Computed values

Crystal & Space group & Case & Theory & Remark & Result \\
\hline
SrIn$_2$Se$_4$ & No. 70 & vacant In site, Wyckoff site 32h, x = 0.09, y = 0.0, z = 0.95 & r2SCAN+rVV10 with HSE06 band edges & further charges may be stable & (1+/1−) thermodynamic transition level above the valence band edge 1.11 eV; (1+/1−) thermodynamic transition level below the conduction band edge 1.44 eV; (2−/3−) thermodynamic transition level above the valence band edge 1.84 eV; (2−/3−) thermodynamic transition level below the conduction band edge 0.71 eV \\
Ru$_3$Al$_2$Si$_3$ & No. 2 & Ru interstitial & hybrid DFT (HSE06) & further charges may be stable & (1+/0) thermodynamic transition level above the valence band edge 0.04 eV; (1+/0) thermodynamic transition level below the conduction band edge 0.56 eV; (0/1−) thermodynamic transition level above the valence band edge 0.25 eV; (0/1−) thermodynamic transition level below the conduction band edge 0.35 eV \\
Cu$_2$CdSiSe$_3$S & No. 8 & vacant Cu site & hybrid DFT (HSE06) & - & (0/1−) thermodynamic transition level above the valence band edge 0.08 eV; (0/1−) thermodynamic transition level below the conduction band edge 1.60 eV \\
Cd$_2$SeS & No. 115 & N replacing Se & r2SCAN+rVV10 with HSE06 band edges & further charges may be stable & (0/1−) thermodynamic transition level above the valence band edge 0.42 eV; (0/1−) thermodynamic transition level below the conduction band edge 1.34 eV \\
2H-WS$_2$ & No. 194 & W interstitial & DD-RSH-CAM & further charges may be stable & (3+/2+) thermodynamic transition level above the valence band edge 0.02 eV; (3+/2+) thermodynamic transition level below the conduction band edge 1.69 eV; (2+/1+) thermodynamic transition level above the valence band edge 1.03 eV; (2+/1+) thermodynamic transition level below the conduction band edge 0.67 eV; (1+/0) thermodynamic transition level above the valence band edge 1.29 eV; (1+/0) thermodynamic transition level below the conduction band edge 0.41 eV \\
Al$_2$SiTe & No. 122 & antisite Te on the Al sublattice & hybrid DFT (HSE06) & - & (1+/0) thermodynamic transition level above the valence band edge 0.33 eV; (1+/0) thermodynamic transition level below the conduction band edge 1.26 eV; (0/1−) thermodynamic transition level above the valence band edge 0.84 eV; (0/1−) thermodynamic transition level below the conduction band edge 0.74 eV \\
α-quartz SiO2 & P3221 & C on Si's site next to S on O's site & hybrid DFT (HSE06) & C_Si–S_O(-2) can rearrange into a lower defect; some electrons of C_Si–S_O(-2) may be the host's own; C_Si–S_O can rearrange into a lower defect; the host may rearrange around C_Si–S_O(-2) & (1−/2−) thermodynamic transition level above the valence band edge 7.28 eV; (1−/2−) thermodynamic transition level below the conduction band edge 0.50 eV \\
SrSb2F12 & P-1 & F vacancy, site 2i at 0.44 0.79 0.09 & hybrid DFT (HSE06) & further charges may be stable & (1+/1−) thermodynamic transition level above the valence band edge 5.23 eV; (1+/1−) thermodynamic transition level below the conduction band edge 2.01 eV \\